Within PBEsol, the barium strontium calcium sulfide Ba₂SrCaS₄ in P2/m is found to have a mean atomic volume of 28.0 Å3/atom.
Within BEEF-vdW, the Be-Fe-Pb compound Be₄FePb in F-43m is found to have a ΔEf of 0.34 eV per atom.
NbAu in P4/mmm (+2% biaxial strain in the (001) plane) was studied in PBEsol, where its mean atomic volume equals 17.1 Å3/atom.
Within MACE-MPA-0+D3(BJ) (machine-learned potential), CdI2-type silicon disulfide in P-3m1 is found to have a relative energy vs. the I4/mcm polymorph of 51.93 meV per atom.
Within PET-OMat-S (machine-learned potential), Fe3CoN4 in P-43m is found to have a ΔEf of -0.16 eV per atom.
Mg8S3Se4Te in P4/mmm was studied in PBEsol, where its electron band mass equals 0.35 m_0.
Within PBEsol, the Ru-Ir compound Ru₉Ir in P-6m2 is found to have a mean atomic volume of 13.4 Å3/atom.
the Y-Ru-In compound Y₃Ru₂In in P4/mmm was studied in PBEsol, where its bulk modulus B equals 92 GPa.
Within SevenNet-0 (machine-learned potential), the molybdenum vanadium nitride Mo₂VN in P6₃/mmc is found to have an arithmetic mean of the Voigt and Reuss shear moduli of 37.26 GPa, a VRH Young's modulus of 107.6 GPa, a C11 of 418.4 GPa, a C12 of 330.0 GPa, a C13 of 226.0 GPa and a C33 of 459.5 GPa.
Pd8Cu in I4/mmm was studied in HSE03, where its theoretical bandgap energy equals 0.00 eV.
Within PBEsol+D3, CaSeF in C2/m is found to have a theoretical bandgap energy of 2.28 eV.
Within HSE06, the Pd-Co compound Pd₂Co₁₃ in P-1 is found to have a theoretical bandgap energy of 0.00 eV.